| Compound | Space group | Functional | Splitting of the top two valence bands [eV] |
|---|---|---|---|
| KZn₂Cl₅ | P2₁/m | r2SCAN+rVV10 | 0.00 |